crystal  symmetry  case  functional  remark  isotropic ⁷⁵As hyperfine coupling a [MHz]  axial ⁷⁵As hyperfine coupling b (A∥ = a + 2b) [MHz]
zinc-blende GaAs  F-43m  Sn on Ga's site next to a vacancy of Ga, charge -1, spin 1/2, about C1 symmetry, nucleus: As with 3 Ga at 2.42 to 2.45 Å, 3.66 Å from the atom with the most spin  r2SCAN on HSE06 geometries  probably depends on the cell's size; sensitive to the k-mesh; the isotropic part lacks core polarization; in a test radical the isotropic part was over 25% off the all-electron value  86.5  15.1
wurtzite GaN  -  complex of an As-for-N substitution and a Sc-for-Ga substitution (AsN–ScGa), charge +2, spin 1, about Cs symmetry, nucleus: As with 3 Ga at 2.39 to 2.41 Å and 1 Sc at 2.52 Å, part of the defect and with the most spin  DD-PBE0 on HSE06 geometries  the isotropic part lacks core polarization  -49.6  -82.1
rutile GeO₂  -  complex of an As-for-Ge substitution and a vacant Ge site (AsGe–VGe), charge -2, spin 1/2, about C1 symmetry, nucleus: As with 6 O at 1.71 to 1.93 Å, part of the defect, 4.41 Å from the atom with the most spin  HSE06  the isotropic part lacks core polarization; in a test radical the isotropic part was over 25% off the all-electron value  -0.47  0.14